| compound | symmetry | case | method | remark | result |
|---|---|---|---|---|---|
| the gas-phase abstraction ReF6 + CH3 → ReF5 + CH3F | - | - | ωB97X-D3(BJ) | - | reaction entropy at 298 K and 1 bar 16.8 J/(mol K); zero-point contribution to the reaction enthalpy 20.5 kJ/mol |
| bixbyite-phase In2O3(111) after hydroxylation, with 3.4 OH/nm² in bridging positions | - | adsorbed product of the step O-ZnEt* + H2O → O-Zn(OH)* + C2H6 (earlier: ZnEt2 binds at O-H and loses Et as C2H6), coverage 0.56 per nm² | r²SCAN on r²SCAN+rVV10 geometries | the product may have lower forms | shift of the vacuum level by the adsorbate (relative to the adsorbate-free surface) 0.21 eV |
| Ta2Si | I4/mcm | free-standing (101) nanofilm (thickness 1.17 nm), 18 atomic layers, both faces Ta-terminated and cut 0.34 Å above the next Si layer, 300 K, current along [1-1-1], by projection on atomic spheres | r²SCAN | - | share of the ballistic conductance (layer 13 from the top, Ta) 7.3 %; share of the ballistic conductance (layer 14 from the top, Si) 0.4 %; share of the ballistic conductance (layer 15 from the top, Ta) 5.7 %; share of the ballistic conductance (layer 16 from the top, Ta) 9.1 %; share of the ballistic conductance (layer 17 from the top, Si) 1.3 %; share of the ballistic conductance (layer 18 from the top, Ta) 12.3 % |
| scission of surface-bound Ru(C2H4)F4 into surface-bound RuF4 and C2H4 on the Al/Ru termination of RuAl(110) | - | - | rev-vdW-DF2 | this method puts whole depositions too far uphill | reaction energy (each species adsorbed separately) -0.56 eV |
| β-phase Si3N4(0001) with surface group densities of 6.0 nm⁻² (NH2) and 6.0 nm⁻² (NH) | - | reaction Cr(CO)6 → Cr(CO)5* + CO (neutral ligand's displacement), 1.50 nm² cell | RPBE//r²SCAN+rVV10 | not checked against measurements | adsorption energy before reaction (negative if bound) 0.27 eV; reaction energy (from the separated reactants to the separated products) 1.16 eV; reaction energy (from the separated reactants to the adsorbed products, before desorption) 1.59 eV; desorption energy of the gaseous product -0.43 eV |
| bare, unpassivated NiSi(010) (space group No. 62, Pnma setting, b shortest) | - | C atom (bonded to 2 H, N and C; C-N 1.47 Å, C-C 1.52 Å; one of 2 alike) of intact adsorbed SiH2(NEt2)2, coverage 0.44 per nm² | r²SCAN on r²SCAN+rVV10 geometries | the thin slab distorts; the surface is metastable, as it has a lower form | Bader charge of C (ground state) 0.40 e |
| amorphous In-Ga-Zn oxide (In:Ga:Zn = 2:1:2) | - | In atom (bonded to 5 O; 3.57 Å from the defect) at interstitial H (charge -1; as a hydroxyl; nearest metals In at 2.7 Å, Zn at 2.7 Å, Zn at 2.7 Å, Ga at 2.9 Å and Zn at 3.0 Å) | r²SCAN | not checked against measurements; a learned potential made the glass; metals trap two of the electrons, and in HSE06 such forms are almost never as stable as charge +1; includes a lasting rearrangement of the glass; without the cell's charged background, about 0.2 eV higher per unit of positive charge; with the core hole its sign may differ | initial-state In 1s binding-energy shift (relative to its element's mean in the defect-free film) 0.30 eV; initial-state In 1s binding-energy shift (relative to the same atom without the defect) 0.00 eV |
| 4H-SiC (P63mc) doped with cadmium to 3.0×10²¹ cm⁻³ (6.25% of the silicon sites) | - | periodic array of neutral dopants, site beside 4 C (hexagonal), at the undoped r2SCAN lattice, site symmetry 3m, no spin-orbit coupling | TASK on r²SCAN geometries | not checked against measurements; another form is close in energy, and other methods may prefer it; the valence band edge is ill-defined | calculated mean energy of the lowest majority-spin impurity band in the gap (above the valence band edge) 0.26 eV; calculated bottom of the lowest majority-spin impurity band in the gap (above the valence band edge) -0.03 eV; calculated top of the lowest majority-spin impurity band in the gap (above the valence band edge) 0.97 eV; filling of the lowest majority-spin impurity band in the gap 82 %; share on Cd of the lowest majority-spin impurity band in the gap 21 %; share on Cd's neighbors of the lowest majority-spin impurity band in the gap 45 % |
| polar orthorhombic (Pca21) Hf0.5Zr0.5O2 with Sr on 3.12% of the cation sites and compensating vacancies on 1.56% of the O sites | - | (001) film at +2% biaxial strain, one quasi-random Zr16Hf15SrO63 cell, uniform polarization reversal through the tetragonal structure | r²SCAN+rVV10 | this method missed its lab check; the tetragonal structure is no minimum here, so the path may pass by others; real films switch at far lower fields | intrinsic coercive field from the path's steepest slope (forward) 10.3 MV/cm; intrinsic coercive field from the path's steepest slope (backward) 7.1 MV/cm |
| reaction Mo(C6H6)2* → Mo(cyclo[CCHCHCHCHCH])(C6H6)* + H* on Mo(110) precovered with 9.1 CO per nm² | - | 1.75 nm² cell | rev-vdW-DF2 | this method missed its lab check on clean surfaces' barriers; the barrier may be too low, as DFT didn't follow the whole path; any barrier to entering the layer is left out; DFT didn't follow the whole path | energy of the transition state relative to the gas-phase reactant -1.40 eV |
| bare β-Ga2O3(010) | - | surface O atom (bonded to 4 Ga; 1.6 Å below the adsorbate-free surface's top heavy atom) beside reacted AlMe3 (split into C2H6Al (on Ga and O) and CH3 (on Ga)), coverage 0.73 per nm² | r²SCAN+rVV10 | the surface is metastable, as it has a lower form; other products may be lower | shortest bond length O-Ga 1.91 Å; longest bond length O-Ga 2.22 Å |
| alpha-quartz SiO2 | - | complex formed by germanium substituting for silicon and tin substituting for silicon, charge -1, spin 1/2, about C1 symmetry, nucleus: O with 1 Si at 1.58 Å and 1 Sn at 1.98 Å, 1.98 Å from the atom with the most spin | DD-PBE0 on HSE06 geometries | a lower, rearranged state exists | isotropic ¹⁷O hyperfine coupling a -38.4 MHz; axial ¹⁷O hyperfine coupling b (A∥ = a + 2b) -2.85 MHz; quadrupole coupling eQVzz/h of ¹⁷O -5.14 MHz; net spin on the atom (in its Voronoi cell) 0.019 electrons |
| SiH2I2 on Si0.5Ge0.5(100) with mixed Si–Ge dimers, OH on the Si end and H on the Ge end, on alternate sides of the row | - | coverage 0.82 per nm², reacted: split into SiH2I (on Ge) and I (on Si), 1 I-Si bond opened | ωB97M-V//r²SCAN+rVV10 | not checked against measurements; one random arrangement of the alloy; other products may be lower | reactive adsorption energy from the gas (negative if exothermic) -0.84 eV |
| SiF3N(CH3)2 adsorbate on the Si-terminated (021) surface of ZrSi2 (axis setting c < a < b) | - | - | RPBE//rev-vdW-DF2 | the same calculation in rev-vdW-DF2 missed its lab check | adsorption energy (negative if bound) 0.21 eV; formation energy (against CH4(g), NH3(g), SiH4(g), HF(g) and H2(g)) -1.43 eV |
| S diffusion along the coincidence interface of Ir(111) with Ti-terminated TiN(111) | - | matched at 16:13 surface cells, rotated by 13.9°, TiN strained by 0.8% and 0.8% | PBEsol | the same calculation in r2SCAN missed its lab check; an idealized interface | activation energy including any defect formation (along [-101]) 3.20 eV; activation energy including any defect formation (along [1-21]) 3.20 eV; activation energy in the easiest direction minus the bulk's 0.19 eV; activation energy in the easiest direction minus the bulk's, plus the segregation energy -0.89 eV |
| an O vacancy near the interface of nitrided SiO2 on the polar faces of 4H-SiC | - | 5.6 Å into the amorphous SiO2 from interface 1, the Si face, (0001), of 4H-SiC against nitrided SiO2, total charge 0, reaction: Si-Si + HF → Si-F + H-Si | RPBE | one path at one site in one model; may include a change elsewhere in the stack; the climb out of an intermediate well exceeds this barrier; more than one step, with one saddle converged; not checked against measurements | forward barrier 1.57 eV |
| isolated slab with 5 metal-atom layers built from bulk ferroelectric Pca21 HfO2 in the (101) orientation | - | polar axis c, bare | HSE06 on r²SCAN+rVV10 geometries | not checked against measurements; it may have no barrier to the lower form; only metastable | vacuum level at the polarization's positive face minus that at its negative face -1.73 eV |
| amorphous GeSe2 | - | reaction Se-Se + H2S → Se-SH + H-Se of one molecule with one Se-Se bond, at one 2.36 Å bond picked as typical, with the attacked Se bonded to 1 Ge and 1 Se, and the leaving Se to 1 Se and 1 Ge at an angle of 101° to the bond | r²SCAN+rVV10 | a learned potential made the glass; other bonds change too; the highest of 2 saddles; a higher saddle may lie on the way | zero-point correction to the transition-state energy (relative to the free gas and the empty glass) 0.03 eV |
| reaction Rh(EtCp)(chd)(g) + 7/2 N2H4(g) → Rh(s) + C6H6(g) + 7 HCN(g) + 9 H2(g) | - | chd: 1,3-cyclohexadiene | optB88-vdW//rev-vdW-DF2 | this method missed its lab check, putting depositions too far uphill | electronic reaction energy 7.65 eV; reaction free energy with each gas at 1 bar (200 °C) -3.16 eV; reaction free energy with each gas at 1 bar (300 °C) -4.91 eV; reaction free energy with each gas at 1 bar (400 °C) -6.68 eV |
| GaF3(01-12) at its fivefold site | - | reaction GaH2* + F* + H2(g) → GaH3* + HF(g) at a top Ga atom (originally bonded to 5 F), 2.01 nm² cell | ωB97M-V//r²SCAN+rVV10 | not checked against measurements; a state may be metastable | reaction energy of the ligand's uptake 1.34 eV |
| non-crystalline In–Ga–Zn oxide with [In]:[Ga]:[Zn] = 2:3:1 | - | O atom (neighbours Ga at 1.85 Å (which has 4 O), Ga at 1.95 Å (5 O), Ga at 1.96 Å (4 O)), defect-free, quenched sample 3, 1 eV broadening, energy scale calibrated to ZnO's measured peak | r²SCAN with a full core hole | such values missed their lab check; a learned potential made the glass | onset of the O K-edge absorption (where the cross-section reaches 0.25 Mb) 532.18 eV; centroid of the O K-edge absorption (over 528 to 548 eV) 538.88 eV; peak energy of the O K-edge absorption (1st of 3 peaks) 534.4 eV; peak energy of the O K-edge absorption (2nd of 3 peaks) 538.5 eV; peak energy of the O K-edge absorption (3rd of 3 peaks) 541.4 eV |
| TaSi2 | P6222 | free-standing (0001) nanofilm (thickness 1.31 nm), 6 atomic layers, 300 K, current along [11-20] | RPBE on rescaled r²SCAN geometries | not checked against measurements | ballistic conductance per width (Fermi level shifted by -0.2 eV) 10.1 G₀/nm; ballistic conductance per width (Fermi level shifted by -0.1 eV) 9.91 G₀/nm; ballistic conductance per width (Fermi level shifted by +0.1 eV) 10.2 G₀/nm; ballistic conductance per width (Fermi level shifted by +0.2 eV) 9.63 G₀/nm |
| bare Co(0001) | - | surface Co atom (bonded to H and 9 Co, and to B of the adsorbate; 0.1 Å above the adsorbate-free surface's top heavy atom; one of 2 alike) beside the adsorbed product of the step BH3 → BH2* + H*, coverage 1.19 per nm² | r²SCAN ΔSCF on r²SCAN+rVV10 geometries | its lab check passed, but had no case like this; its calibration, in a metal, may not carry over; the product may have lower forms; about the mean of a spin-split line | core-level Co 2p3/2 binding energy (from the Fermi level, calibrated to one measured line) 778.37 eV |
| N diffusion along the coincidence interface of Rh(111) with N-terminated wurtzite AlN(000-1) | - | matched at 4:3 surface cells, rotated by 30°, AlN strained by -0.1% and -0.1% | PBEsol | the same calculation in r2SCAN missed its lab check; an idealized interface | energy of the substitutional N above the most stable state of N there 0.01 eV; energy of the interstitial N above the most stable state of N there 0.00 eV |
| Ni adatom at a close-packed Ta(110) step | - | - | PBEsol | the same calculation in r2SCAN+rVV10 missed its lab check on metal adatoms | adsorption energy at the step's foot, from the free atom (negative if bound) -6.043 eV |
| an O vacancy in amorphous SnO2 | - | mean over sites | HSE06 | a learned potential made the glass; probably too shallow; leaves out levels buried in the valence band, so may be too shallow; some of its traps are shallow in r2SCAN, and may ionise in a larger cell | filled Kohn-Sham defect level relative to the conduction band minimum (charge 0) -0.92 eV |
| Mg:HfO2, monoclinic P21/c, with Mg on 3.12% of cation sites, compensating V_O on 1.56% and uncompensated V_O on 3.12% of O sites | - | stress-free, one quasi-random Hf31MgO61 cell | r²SCAN | not checked against measurements | shortest edge of the pseudocubic cell 5.111 Å; middle edge of the pseudocubic cell 5.171 Å; longest edge of the pseudocubic cell 5.274 Å |
| non-crystalline In–Ga–Zn oxide with [In]:[Ga]:[Zn] = 4:1:1 | - | O atom (bonded to 3 In; 2.67 Å from the defect) at an O vacancy holding one H (charge +1; as H on metal; the missing O was bonded to 2 In, 1 Ga and 1 Zn; nearest metals Ga at 1.9 Å, In at 2.3 Å, Zn at 2.5 Å, In at 2.7 Å and In at 3.9 Å) | LAK on r²SCAN geometries | such values missed their lab check; a learned potential made the glass | quadrupole coupling C_Q of ¹⁷O 4.83 MHz |
| V_O–2F complex near the Al2O3/GaN(0001) interface | - | 1.1 Å into the amorphous Al2O3 from interface 2, the N face, (000-1), of GaN against Al2O3 | r²SCAN | one site in one model; the defect moves or rebonds away from this site; not checked against measurements | binding energy (positive if bound) relative to 2 free F atoms (charge 0 before and after) 10.79 eV; binding energy (positive if bound) relative to 2 free F atoms (Fermi level at mid-gap of GaN) 10.79 eV; binding energy (positive if bound) relative to 2 free F atoms (Fermi level at the CBM of GaN) 10.79 eV |
| reaction Ru(dmpd)* → Ru* + dmpd* on Ru(10-15) precovered with 13.3 O per nm² | - | 1.35 nm² cell, dmpd: 2,4-dimethylpentadienyl | rev-vdW-DF2 | this method missed its lab check on clean surfaces' barriers; the surface itself rearranges; the layer rearranges into a higher form than its reference, and a lower one may exist; the search may have missed a lower arrangement of the layer; only an estimate, as no saddle converged | activation barrier from the adsorbed reactant 3.22 eV |
| oxygen vacancy in amorphous Ga–Zn–O (Ga:Zn = 1:1) | - | mean over sites | r²SCAN | a learned potential made the glass; not checked against measurements; the RPA puts such levels lower in energy | transition level below conduction band (+2/0) 0.09 eV; transition level below conduction band (+2/0, after any downhill hop at each charge) -0.08 eV |
| WCl6(ads) → WCl5(ads) + Cl(ads) on tetragonal WSi2(112) (Si termination, Cl precoverage 6.4 nm⁻²) | - | 1.24 nm² cell | rev-vdW-DF2 | this method missed its lab check on clean surfaces' barriers; the layer has a lower arrangement that the search missed; the barrier may be too high, as the path starts above the reactants' lowest state; the surface itself rearranges; the layer rearranges into a higher form than its reference, and a lower one may exist; may include a further rebuilding of the surface; it binds differently on the clean surface | energy of the transition state less that on the clean surface, both relative to the gas 1.92 eV |